At the strained cells' levels (r²SCAN, without spin-orbit coupling) level, thallium indium disulfide-III shows a CBM deformation potential E_def of 1.5 eV.

At the strained cells' levels (r²SCAN, without spin-orbit coupling) level, CuAlTeS [Cc] shows a CBM deformation potential E_def of 2.3 eV.

According to strained cells' levels (r²SCAN, without spin-orbit coupling), tetrasulfur dinitride [P42nm] has a CBM deformation potential E_def of 1.1 eV.

According to strained cells' levels (r²SCAN, without spin-orbit coupling), ZnGeAsP [I212121] has a CBM deformation potential E_def of 5.8 eV.

At the strained cells' levels (r²SCAN, without spin-orbit coupling) level, Ra3Mo2O9 [R-3c] (temperature: 900, bands: hse06, carriers: electrons, doping: 19) shows a CBM deformation potential E_def of 1.2 eV.

At the strained cells' levels (r²SCAN, without spin-orbit coupling) level, Sn7GeO16 [Immm] shows a CBM deformation potential E_def of 10.3 eV.

At the strained cells' levels (r²SCAN, without spin-orbit coupling) level, AgBe2GaTe4 [I-42m] shows a CBM deformation potential E_def of 0.5 eV.

At the strained cells' levels (r²SCAN, without spin-orbit coupling) level, LiGaO2 [Pna21] shows a CBM deformation potential E_def of 1.8 eV.

At the strained cells' levels (r²SCAN, without spin-orbit coupling) level, HfH2S [R3m] shows a CBM deformation potential E_def of 3.2 eV.

According to strained cells' levels (r²SCAN, without spin-orbit coupling), the magnesium cadmium telluride MgCd2Te3 [Cc] has a CBM deformation potential E_def of 4.6 eV.

According to strained cells' levels (r²SCAN, without spin-orbit coupling), h-yttrium indium oxide has a CBM deformation potential E_def of 2.8 eV.

According to strained cells' levels (r²SCAN, without spin-orbit coupling), Ga4GeSb2Se [I-42m] has a CBM deformation potential E_def of 4.9 eV.

At the strained cells' levels (r²SCAN, without spin-orbit coupling) level, Be2SnSiAs4 [I-4] shows a CBM deformation potential E_def of 0.6 eV.

At the strained cells' levels (r²SCAN, without spin-orbit coupling) level, cesium metaphosphate [P21/c] shows a CBM deformation potential E_def of 3.7 eV.

At the strained cells' levels (r²SCAN, without spin-orbit coupling) level, the cadmium zinc telluride CdZn2Te3 [Cc] shows a CBM deformation potential E_def of 6.6 eV.

According to strained cells' levels (r²SCAN, without spin-orbit coupling), the barium copper scandium oxide Ba2CuScO4 [P4/mmm] has a CBM deformation potential E_def of 1.9 eV.

According to strained cells' levels (r²SCAN, without spin-orbit coupling), chalcopyrite CaGeN2 has a CBM deformation potential E_def of 5.1 eV.

At the strained cells' levels (r²SCAN, without spin-orbit coupling) level, MoTeSe [P-3m1] shows a CBM deformation potential E_def of 1.8 eV.

At the strained cells' levels (r²SCAN, without spin-orbit coupling) level, ZnGaPS [R3m] (temperature: 600, bands: hse06, carriers: electrons, doping: 19) shows a CBM deformation potential E_def of 3.0 eV.

According to strained cells' levels (r²SCAN, without spin-orbit coupling), pyrite-type MgSe2 [Pa-3] has a CBM deformation potential E_def of 0.3 eV.

At the strained cells' levels (r²SCAN, without spin-orbit coupling) level, Sc2MoO6 [P42/mnm] shows a CBM deformation potential E_def of 1.1 eV.

According to strained cells' levels (r²SCAN, without spin-orbit coupling), SbAs3Se6 [P21/m] has a CBM deformation potential E_def of 3.0 eV.

According to strained cells' levels (r²SCAN, without spin-orbit coupling), the cesium sodium gallium hydride CsNaGa2H8 [R-3] has a CBM deformation potential E_def of 1.1 eV.

According to strained cells' levels (r²SCAN, without spin-orbit coupling), Li2HgGeO4 [I-42m] has a CBM deformation potential E_def of 2.2 eV.